First-principles data

At the ωB97X-D3(BJ) level, gaseous CF2ClI⁻ (doublet, anion of: chlorodifluoroiodomethane) shows an angle F-C-I of 109 deg.

According to ωB97X-D3(BJ), gaseous CFCl2I (name: dichlorofluoroiodomethane) has an angle F-C-I of 108 deg.